First-principles data

Task: estimate the RPBE on rescaled r2SCAN geometries result for a free-standing 0.75 nm thick (100) film of AlRu in Pm-3m (5 atomic layers, Al-terminated on both sides, ordered Cl adlayer of 5.6 atoms/nm² on the top surface, T = 300 K, transport along [011]) (remark: not checked against measurements).
Answer: ballistic conductance per width 5.90 G₀/nm, ballistic conductance per cross-sectional area 0.605 ×10¹⁵ S/m², ratio to the bulk's ballistic conductance per area 0.456, ratio to the bulk's conductivity (at the same constant relaxation time) 0.436 and ratio to the clean film's ballistic conductance (along the same crystal direction) 1.31

Task: estimate the RPBE on rescaled r2SCAN geometries result for a free-standing 1.39 nm thick (110) film of Cu in Fm-3m (11 atomic layers, 300 K, current along [001]) (remark: not checked against measurements).
Answer: ballistic conductance per width (Fermi level shifted by -0.2 eV) 16.8 G₀/nm, ballistic conductance per width (Fermi level shifted by -0.1 eV) 16.9 G₀/nm, ballistic conductance per width (Fermi level shifted by +0.1 eV) 17.0 G₀/nm and ballistic conductance per width (Fermi level shifted by +0.2 eV) 17.7 G₀/nm